Calculated properties

With TASK, we obtain for a Ge dangling bond (backed by two Ge and one Si) with B in place of the Ge near the interface of SiO2 on relaxed Si0.25Ge0.75(001) (0.5 Å deep in Si₀.₂₅Ge₀.₇₅, measured from interface 2) (remark: one site in one model; one charge is only metastable; the same calculation in HSE06 missed its lab check) a +2/+1 trap level above the Si₀.₂₅Ge₀.₇₅ valence band edge of -0.54 eV, a +2/0 trap level above the Si₀.₂₅Ge₀.₇₅ valence band edge of -1.71 eV and a +1/0 trap level above the Si₀.₂₅Ge₀.₇₅ valence band edge of -2.87 eV.